Calculated properties

When dissociation of adsorbed Si₃H₈ into adsorbed SiH₃SiH₂ and SiH₃ on the Si-terminated (111) surface of C54 TiSi₂ carrying 4.4 CH₃CH(CH₃)O per nm² (1.36 nm² surface supercell) is calculated with r²SCAN+rVV10//rev-vdW-DF2 (remark: the same calculation in rev-vdW-DF2 missed its lab check on clean surfaces' barriers; the layer has a lower arrangement that the search missed; the saddle has no imaginary mode on a rigid slab; the surface itself rearranges; counts from the reactant's rearranged layer; the top may be too high, as its layer is in a higher form than the reactant's; the search may have missed a lower arrangement of the layer; it binds differently on the clean surface), the ΔEa,app (covered − clean), with gas-phase reference states is 2.41 eV.
We ran rev-vdW-DF2 on the reaction NiCp(NO)* → Ni(Cp)* + NO* on Si-terminated NiSi2(111) precovered with 15.6 Ni per nm² (1.15 nm² surface supercell) (remark: this method missed its lab check on clean surfaces' barriers; it binds differently on the clean surface) and found that its ΔEa,app (covered − clean), with gas-phase reference states is -0.54 eV.